Calculated properties

Within HISS, oxygen-vacancy–nitrogen complex near the interface of an amorphous Al2O3 film on amorphous In3GaZn2O8 (0.4 Å into the amorphous Al2O3 from interface 2) (remark: one site in one model; shallow levels aren't counted; includes a wider rearrangement of the stack; a more oxidized form may be more stable) is found to have an equilibrium charge state for E_F = E_VBM of a-In3GaZn2O8 of 5 e. O_i point defect near the interface of a-HfO2 on a-In3GaZn2O8 (5.1 Å into the amorphous HfO2 from interface 1, bonded to 2 Hf + 1 O at charge 0, bonded to 3 Hf at charge -2) was studied in DFT-HSE06 (remark: one site in one model; shallow levels aren't counted), where its equilibrium charge state for E_F = E_VBM of a-In3GaZn2O8 equals 0.00 e and its q(E_F = E_CBM), a-In3GaZn2O8 equals -2 e.